Computed values

formula, space group, system, theory, average volume per atom [A^3/atom]
CdCuO2, "I-42d, no. 122", -, PBEsol, 13.5
GaMg2N, "R-3m, no. 166", -, PET-OMat-S (machine-learned potential), 15.8
Ag5Pd4, "C2/m, no. 12", -, PBEsol, 15.6
Nb2PtSe6, "C2/m, no. 12", under 3 GPa pressure, r2SCAN+D3(BJ), 20.6
CoFePt5, "R3m, no. 160", -, PET-OMat-S (machine-learned potential), 14.6
C4SiTa2Ti, "P3m1, no. 156", (10-10) plane strained biaxially by -1%, N12, 12.3
ordered Sn0.5Ge0.5Se, "Pmn2_1, no. 31", -, rev-vdW-DF2, 25.4
GdP2Pd2, "I4/mmm, no. 139", -, PBEsol, 16.2